* the reactant complex of the gas-phase ligand exchange Al(CH3)2Cl + SiH2Cl2 → AlH(CH3)Cl + SiHCl2CH3, singlet: ωB97X-D3(BJ) entropy difference ΔS vs. free reactants (298 K, 1 bar) -158.2 J/(mol K), length of the extra aluminum-chlorine bond connecting the two reaction partners 2.55 Å, Al–Cl Mayer BO (additional inter-reactant bond) 0.32, q_Hirshfeld (first reactant fragment) -0.17 e
* an intermediate of the gas-phase addition MoOCl3 + BH3 → MoH(BH2O)Cl3, doublet, with both the old and the new bonds: ωB97X-D3(BJ) entropy difference ΔS vs. free reactants (298 K, 1 bar) -155.5 J/(mol K), length of the extra molybdenum-boron bond connecting the two reaction partners 2.40 Å, Mo–B Mayer BO (additional inter-reactant bond) 0.24, q_Hirshfeld (first reactant fragment) 0.15 e, sum of atomic spin populations over the first reactant 0.99
* pre-reaction complex of the gas-phase oxidative addition W(CO)5 + SiH2Cl2 → WH(SiHCl2)(CO)5, singlet: ωB97X-D3(BJ) entropy difference ΔS vs. free reactants (298 K, 1 bar) -158.8 J/(mol K), length of the extra tungsten-chlorine bond connecting the two reaction partners 2.64 Å, W–Cl Mayer BO (additional inter-reactant bond) 0.28, q_Hirshfeld (first reactant fragment) -0.21 e
* reactant complex of the gas-phase ligand exchange Ir(Me-amd)(CO)2 + BH3 → IrH(CO)2 + BH2N(C(CH3)(NCH3))(CH3), singlet; Me-amd: N,N'-dimethylacetamidinate: ωB97X-D3(BJ) entropy difference ΔS vs. free reactants (298 K, 1 bar) -171.5 J/(mol K), q_Hirshfeld (first reactant fragment) 0.43 e
* reactant complex of the gas-phase addition MoO2(acac)2 + HCl → MoO(acac)2(OH)Cl, singlet; acac: acetylacetonate: ωB97X-D3(BJ) entropy difference ΔS vs. free reactants (298 K, 1 bar) -129.8 J/(mol K), q_Hirshfeld (first reactant fragment) 0.06 e
* WF6···H pre-reaction complex for gas-phase abstraction leading to WF5 + HF, doublet: ωB97X-D3(BJ) entropy difference ΔS vs. free reactants (298 K, 1 bar) -38.6 J/(mol K), q_Hirshfeld (first reactant fragment) -0.01 e, sum of atomic spin populations over the first reactant 0.01
* product complex of the gas-phase ligand exchange Rh(C2H4)2(acac) + BH3 → RhH(C2H4)2 + BH2OC(CH3)(CHC(CH3)(O)), singlet; acac: acetylacetonate: ωB97X-D3(BJ) entropy difference ΔS vs. free reactants (298 K, 1 bar) -163.0 J/(mol K), q_Hirshfeld (first reactant fragment) 0.13 e
* the reactant complex of the gas-phase silylation ScBr3 + SiH4 → Sc(SiH3)Br2 + HBr, singlet: ωB97X-D3(BJ) entropy difference ΔS vs. free reactants (298 K, 1 bar) -111.3 J/(mol K), length of the extra scandium-hydrogen bond connecting the two reaction partners 2.08 Å, Sc–H Mayer BO (additional inter-reactant bond) 0.24, q_Hirshfeld (first reactant fragment) -0.18 e